Simulation summary

NbB2 (P6/mmm), Os on Nb's site by DFT (r2SCAN) => Bader charge of Os -0.09 e, magnetic moment of Os 0 μB, relaxation volume 1.0 Å³, shortest Os-B distance 2.18 Å
Si dangling bond (backed by three O) with B in place of the Si near the interface of SiO2 on Si(001) (model 2), 2.6 Å into the a-SiO2 from interface 1 by hybrid DFT (HSE06) (remark: one site in one model; shallow levels aren't counted) => stable charge across the gap of Si 0.00 e
gas-phase ion-pair formation e⁻ + GeH3(hmds) → GeH3⁻ + hmds⁺ (rearranged) + e⁻, hmds: bis(trimethylsilyl)amido by B2GP-PLYP-D3(BJ)//ωB97X-D3(BJ) (remark: not checked against measurements) => thermochemical threshold energy at 0 K 7.94 eV
hydroxylated α-Al2O3(0001), with 15.3 bridging OH per nm², surface O atom (bonded to 2 Al, and to Ti of the adsorbate; level with the adsorbate-free surface's top heavy atom; one of 2 alike) beside the adsorbed product of the step O-H* + O-TiCl3* → (O)2TiCl2* + HCl (earlier: TiCl4 binds at O-H and loses Cl as HCl), coverage 0.73 per nm² by r2SCAN ΔSCF on r2SCAN+rVV10 geometries (remark: its lab check passed, but had no case like this; the product may have lower forms) => core-level O 1s binding energy (from the vacuum level of the adsorbate-free surface, calibrated to one measured line) 534.32 eV, core-level O 1s binding-energy shift (relative to the substrate's own line) 0.08 eV, initial-state part of the O 1s shift (relative to the substrate's own line) 0.58 eV, final-state (screening) part of the O 1s shift (relative to the substrate's own line) -0.50 eV